| crystal | functional | remark | density [g/cm^3] | Young's modulus of elasticity [GPa] | mean cation coordination number | average bond length d_avg [angstrom] | energy of formation [eV per atom] |
|---|---|---|---|---|---|---|---|
| amorphous Si50Sr27Al23 oxide | r2SCAN+rVV10 | a learned potential made the glass | 3.169 | 71.5 | 4.85 | 2.047 | -3.16 |